Computed values

largely disordered AlIr in contact with zirconia, with 2 O/nm² at the interface; r2SCAN meta-GGA (remark: a learned potential made the glass); separated-electrode WF 4.887 eV; unrelaxed work of separation 4.222 J/m²
crystalline titanium nitride in contact with hafnium silicate, with 4.5 O/nm² at the interface; r2SCAN meta-GGA (remark: a learned potential made the glass); separated-electrode WF 5.654 eV